{"compound": "V-doped ZnO (P63mc, 2.78% of Zn sites substituted, 1.2×10²¹ cm⁻³)", "system": "periodic neutral impurities, r2SCAN lattice of the undoped host, spin-orbit coupling neglected", "method": "LAK on r²SCAN geometries", "remark": "the same calculation in HSE06 missed its lab check", "calculated change in the band gap on doping (between the host-like band edges) [eV]": 0.044}